Simulation summary

compound  symmetry  system  theory  computed min. direct gap [eV]  energy relative to the unstrained structure [meV/atom]  ⟨σ_∥⟩ (tension positive) [GPa]
YBS3  C2/m  +2.25% biaxial strain in the (001) plane  HSE  2.478  7.951  3.116